Computed values

1. interstitial C atom close to the interface between SiO2 and 4H-SiC(1-100), interface 1, 1.0 Å into a-SiO2, charge +2: bonded to 1 C + 1 O, charge -2: bonded to 1 O: HSE06 (remark: one site in one model; shallow levels aren't counted; includes a wider rearrangement of the stack; its rebonding leaves an atom further out short of a bond) most stable defect charge state at the valence-band edge of 4H-SiC 1 e, q(EF = EC), 4H-SiC -1 e